crystal & system & functional & remark & E(TS) − E(adsorbed state) [eV] & energy of the TS referenced to the separated reactants [eV] & E$_{a}$,reverse relative to an intermediate [eV] \\
\hline
silanol-terminated alpha-cristobalite SiO$_{2}$ (101) surface, 4.9 OH nm⁻², all single silanols & etch step (*NH)2(*O)SiF + CH3F(g) → (*NH)(*O)SiF2 + *NH(CH3) (CH3F breaking the Si-N back bond; NH in place of two of the site's O neighbours), 1.63 nm^2 surface supercell & rev-vdW-DF2//r²SCAN+rVV10 & r2SCAN+rVV10 missed its lab check on barriers; a lower path may exist & 2.91 & 2.47 & 2.48 \\